Simulation summary

According to HSE06 on r²SCAN geometries, an In atom (bonded to 5 O; 3.66 Å from the defect) at interstitial H (charge -1; as H on metal; nearest metals Zn at 1.7 Å, In at 2.0 Å, Zn at 2.1 Å, Ga at 2.7 Å and Ga at 3.4 Å) in InGaZnO4 (amorphous, quench rate = 270 K/ps) (remark: such values missed their lab check, which had only other elements; a learned potential made the glass; usually not the lowest form at this charge) has a ¹¹⁵In NQCC (C_Q) of -263 MHz.